TaV3S4Se4 (space group P3m1)
functional: r2SCAN+D3(BJ)
remark: doubtful
lowest optical phonon frequency at Γ (imaginary shown as negative): 16.77 cm⁻¹

Cd2HgSSe2 (space group P3m1)
functional: Stillinger-Weber (force field)
lowest optical phonon frequency at Γ (imaginary shown as negative): 49.80 cm⁻¹

Sn2GeSi9 (space group P3m1), +2.4% uniaxial strain along [0001]
functional: SevenNet-l3i5 (machine-learned potential)
lowest optical phonon frequency at Γ (imaginary shown as negative): 37.55 cm⁻¹

chalcopyrite magnesium silicon arsenide (space group I-42d)
functional: SevenNet-l3i5+D3(BJ) (machine-learned potential)
lowest optical phonon frequency at Γ (imaginary shown as negative): 66.37 cm⁻¹

AlGaPbSe4 (space group P4/nbm), on the lattice of PbGaAlS4
functional: hybrid DFT (HSE06)
lowest optical phonon frequency at Γ (imaginary shown as negative): 24.14 cm⁻¹

2H-niobium disulphide (space group P63/mmc), +2.4% biaxial strain in the (0001) plane
functional: GFN1-xTB (tight binding)
remark: doubtful: it relaxed to a cell whose proportions differ from the given one's by over 8%
lowest optical phonon frequency at Γ (imaginary shown as negative): -39.88 cm⁻¹

ZnRh3Sr2 (space group R-3m)
functional: DFT (PBEsol)
lowest optical phonon frequency at Γ (imaginary shown as negative): 78.56 cm⁻¹
ρab (phonon-limited, 300 K): 44.54 uOhm cm
ρc (phonon-limited, 300 K): 105.0 uOhm cm
electron-phonon coupling strength λ: 0.490
mean free path of electrons at 300 K: 4.814 nm

AlHfC2 (space group P4/mmm)
functional: SevenNet-0 (machine-learned potential)
lowest optical phonon frequency at Γ (imaginary shown as negative): 195.1 cm⁻¹

CuCaO2 (space group P4/mmm), +3% biaxial strain in the (100) plane, other dimensions held
functional: DFT (r2SCAN)
lowest optical phonon frequency at Γ (imaginary shown as negative): 91.69 cm⁻¹

YMgNO (space group Pmc21)
functional: SevenNet-0 (machine-learned potential)
lowest optical phonon frequency at Γ (imaginary shown as negative): 98.63 cm⁻¹

zinc blende boron arsenide, +1.6% uniaxial strain along [110], other dimensions held
functional: PET-OMat-S (machine-learned potential)
lowest optical phonon frequency at Γ (imaginary shown as negative): 667.5 cm⁻¹

Al2Sr3As3P (space group C2), -1.2% uniaxial strain along [100]
functional: hybrid DFT (HSE06)
lowest optical phonon frequency at Γ (imaginary shown as negative): 57.62 cm⁻¹

tetragonal diplatinum silicide, +2.4% biaxial strain in the (100) plane
functional: BLYP
lowest optical phonon frequency at Γ (imaginary shown as negative): 94.43 cm⁻¹

HgCd2Mg3Te6 (space group P3m1)
functional: DFT (PBEsol)
lowest optical phonon frequency at Γ (imaginary shown as negative): 15.34 cm⁻¹

Zn4SeS2Te (space group Cm), +3.6% uniaxial strain along [100], other dimensions held
functional: Stillinger-Weber (force field)
lowest optical phonon frequency at Γ (imaginary shown as negative): 83.36 cm⁻¹

Zn2CdSe3 (space group P3m1), at 1.5 GPa
functional: DFT (r2SCAN)
lowest optical phonon frequency at Γ (imaginary shown as negative): 35.11 cm⁻¹